{"compound": "Cu", "space_group": "Fm-3m", "system": "cleavage fracture on a (111) plane decorated with Sn_Cu substitutional defects, 9.04 Sn atoms/nm² (1 per 2 primitive surface cells), charge-neutral supercell, cleaved between atomic layers 2.06 Å apart", "method": "DFT-r2SCAN", "remark": "not checked against measurements; the guests by themselves already part the crystal", "change in unrelaxed cleavage energy per Sn atom with respect to the pristine crystal [eV]": -1.25, "theoretical cohesive strength for rigid-block separation [GPa]": 8.81, "relative change in maximum cleavage stress compared with the pristine crystal [%]": -60.4}